{"formula": "hexagonal Al3Mg2B10", "sg": "P6/mmm", "case": "substitutional Ag impurity at the Mg site (Ag_Mg), Ag doping level: 25%", "xc": "r²SCAN+D4", "DOS within ~0.4 eV of E_F [states/eV per atom]": 0.104}
{"formula": "tetragonal WNbCu6Te8", "sg": "P-4m2", "xc": "r²SCAN", "DOS within ~0.4 eV of E_F [states/eV per atom]": 0.556}
{"formula": "tetragonal Cu4ScY5", "sg": "P4/mmm", "case": "neutral Cu vacancy defect (Vac_Cu) (site 1 of 2), calculated in a cell of 40 atoms", "xc": "BEEF-vdW", "DOS within ~0.4 eV of E_F [states/eV per atom]": 1.069}
{"formula": "orthorhombic InAu14Pd", "sg": "Amm2", "case": "neutral Au vacancy defect (Vac_Au) (site 1 of 7), calculated in a cell of 32 atoms", "xc": "GGA-PBEsol", "DOS within ~0.4 eV of E_F [states/eV per atom]": 0.287}
{"formula": "monoclinic Sn3Ge7Si2", "sg": "C2", "xc": "TM", "DOS within ~0.4 eV of E_F [states/eV per atom]": 0.075}
{"formula": "orthorhombic VTi3S8", "sg": "Immm", "xc": "GGA-PBEsol", "DOS within ~0.4 eV of E_F [states/eV per atom]": 0.460, "electron spin polarization in an energy window around E_F [%]": 4.37, "maximum zone-centre phonon frequency ω_max of the modelled cell [1/cm]": 407.6, "largest on-site spin moment [μB]": 0.096}
{"formula": "Hf3Ti3C2N4", "sg": "P3m1", "case": "Nb substituting for Hf (site 2 of 3), 1 in 12", "xc": "r²SCAN", "DOS within ~0.4 eV of E_F [states/eV per atom]": 0.304}
{"formula": "tetragonal Ag3ZrSc4", "sg": "P4/mmm", "case": "substitutional Au impurity at the Ag site (Au_Ag) (14-fold site), substitution level 1/12", "xc": "HSE", "DOS within ~0.4 eV of E_F [states/eV per atom]": 0.753}
{"formula": "monoclinic CuPd3Ba3", "sg": "C2/m", "xc": "rMS-RPBEl", "DOS within ~0.4 eV of E_F [states/eV per atom]": 0.378}
{"formula": "Ca2Pt3Sn", "sg": "R-3m", "case": "Fe substituting for Pt, 1 in 12", "xc": "HSE", "DOS within ~0.4 eV of E_F [states/eV per atom]": 0.361, "electron spin polarization in an energy window around E_F [%]": -6.29, "total spin moment per cell [μB]": 3.057, "largest on-site spin moment [μB]": 3.252}
{"formula": "rhombohedral Au2Nb3Zr3", "sg": "R32", "xc": "revTPSS", "DOS within ~0.4 eV of E_F [states/eV per atom]": 0.788}
{"formula": "Pt2Al3", "sg": "P-3m1", "case": "Pb substituting for Pt, 1 in 18", "xc": "GGA-PBEsol", "DOS within ~0.4 eV of E_F [states/eV per atom]": 0.179}